First-principles data

Task: estimate the diffusion Monte Carlo on cohesion (with LDA's fixed nodes, against r2SCAN) result for MgBeSi2P4 (I-4, No. 82).
Answer: diffusion Monte Carlo correction to the cohesive energy -0.09 eV atom⁻¹

Q: What does HSE06 give for cesium lutetium cadmium telluride (CsLuCdTe3) (Cmcm, No. 63)?
A: The calculated Eg^dir is 2.27 eV.

Q: What does r²SCAN give for magnesium bismuth antimonide (Mg3BiSb) (P3m1, No. 156) (remark: the crystal is unstable)?
A: The reaction energy for release of solid Mg is 0.49 eV per Mg atom.

Q: What does HSE06 give for the Ni-In compound Ni3In7 (Im-3m, No. 229)?
A: The calculated band gap is 0.00 eV.

Task: estimate the HSE06 result for tin iridium telluride (SnIrTe) (P21/c, No. 14).
Answer: calculated band gap 0.93 eV

Task: estimate the r²SCAN result for a (10-1)-oriented surface of Sr-Zn-Sn compound SrZnSn2 (P21/m, No. 11).
Answer: WF 2.99 eV

Task: estimate the the RPA on the spins' coupling (on r2SCAN+U's orbitals) result for CaNiGe2O6 (C2/c) (remark: too small to rank the orders).
Answer: energy of antiparallel relative to parallel spins in the random phase approximation -2 meV per magnetic atom

Q: What does HSE06 give for alpha-rubidium azide?
A: The calculated Eg^dir is 5.60 eV and the bandgap calculated with spin–orbit coupling (SOC) is 5.60 eV.

Q: What does r²SCAN give for zinc-blende aluminium nitride?
A: The bulk modulus K is 210 GPa.
When AlN (hexagonal, P63mc) is measured, the bulk modulus is 207.9 GPa.

Q: What does r²SCAN give for a (103)-oriented surface of Sr2Cu2CoO2S2 (I4/mmm, No. 139)?
A: The surface formation energy is 0.77 J/m².

Task: estimate the r2SCAN+rVV10 result for FeC6N2H6S2Cl2 (C2/c).
Answer: net magnetic moment μ 0.00 μ_B/atom

Q: What does r²SCAN give for diiron silicide (P-3m1, No. 164)?
A: The formation energy is -0.21 eV atom⁻¹.
In experiments on Fe2Si (phase not stated), the formation enthalpy is -0.269 eV/atom.

Q: What does r²SCAN give for a (010)-oriented surface of ordered MgTe0.75Se0.25 (Pmn21, No. 31)?
A: The surface formation energy is 0.37 J/m².

Q: What does r2SCAN+rVV10 give for MgV8O20 (Pm) (remark: the magnetic order is undecided)?
A: The max. atomic moment is 0.40 Bohr magnetons, the magnetisation μ0M is 0.07 T, the absolute DOS spin polarization at EF is 100 % and the E(lowest non-FM order) − E(FM) is 0.0 meV per magnetic atom.

Task: estimate the r²SCAN result for the (123) surface of La8Ge5Se (I-4).
Answer: surface formation energy 0.94 J/m²

Task: estimate the r²SCAN result for a (101)-oriented surface of MnP-type rhodium monogermanide.
Answer: surface formation energy 1.56 J/m²

Q: What does r2SCAN+rVV10 give for KSbO3 (R-3)?
A: The modulus of elasticity in shear is 38 GPa and the elastic modulus is 99 GPa.

Q: What does G0W0 with the Bethe-Salpeter equation (from r2SCAN) give for α-LiAlO2 (R-3m) (remark: estimated for the indirect exciton, with the direct one at 9.45 eV)?
A: The calculated optical band gap (G0W0-BSE) is 9.34 eV.

Task: estimate the r2SCAN+rVV10 result for Ge5Te6 (R-3m, No. 166).
Answer: formation energy -0.04 eV atom⁻¹

Task: estimate the r²SCAN result for B33 HfNi (Cmcm, No. 63).
Answer: net magnetic moment μ 0.00 μ_B/atom

Q: What does r²SCAN give for Mn2CoAl (F-43m)?
A: The modulus of elasticity in shear is 93 GPa and the elastic modulus is 215 GPa.

Q: What does r²SCAN give for NiAs-type chromium monoselenide (P63/mmc, No. 194)?
A: The modulus of elasticity in shear is 22 GPa and the elastic modulus is 61 GPa.

Task: estimate the r²SCAN result for LuSnSbO6 (P312, No. 149).
Answer: mass density 7.73 g/cc, decomposition energy (negative if stable) 190 meV per atom and cohesive energy 5.19 eV atom⁻¹

Q: What does HSE06 give for yttrium hafnate pyrochlore?
A: The calculated band gap is 4.81 eV.

Q: What does r²SCAN give for NiRh2Te4 (C2/m)?
A: The max. atomic moment is 0.54 Bohr magnetons, the magnetisation μ0M is 0.00 T, the absolute DOS spin polarization at EF is 0.00 % and the E(lowest non-FM order) − E(FM) is -9 meV per magnetic atom.

Task: estimate the r2SCAN+DMFT at 600 K with a fixed double counting, paramagnetic result for the Hf-Mn-Al compound HfMnAl (Amm2, No. 38).
Answer: paramagnetic DMFT band gap 0.0 eV, maximum DMFT instantaneous local moment √⟨m_z²⟩ 2.42 Bohr magnetons and long-time local moment from DMFT 1.46 Bohr magnetons

Task: estimate the r2SCAN+DMFT at 600 K with a fixed double counting result for B20 cobalt monogermanide (P213, No. 198).
Answer: magnetic-ion contribution to the states at the poorer edge of the DMFT gap (0 if there is no gap or a wide band sets it) 0.00 %

Task: estimate the r²SCAN result for lithium holmium sulfide (Li3Ho5S8) (R-3m, No. 166) (remark: 4f moments left out).
Answer: net magnetic moment μ 0.00 μ_B/atom

Q: What does derived from diffusion Monte Carlo on cohesion (with LDA's fixed nodes) and from the RPA on formation and cohesion (on r2SCAN's orbitals) give for CaSb2F8 (C2/m, No. 12)?
A: The cohesive energy missed by the RPA is 0.21 eV atom⁻¹.

Task: estimate the r²SCAN result for tetrafluorosilane (F-43m, No. 216).
Answer: calculated band gap 9.09 eV

Task: estimate the r²SCAN result for CaLaNi2 (Amm2).
Answer: volume per atom 22.3 Å^3/atom

Task: estimate the r²SCAN result for a (10-17)-oriented surface of trigonal dititanium carbide (R-3m, No. 166).
Answer: surface formation energy 2.16 J/m²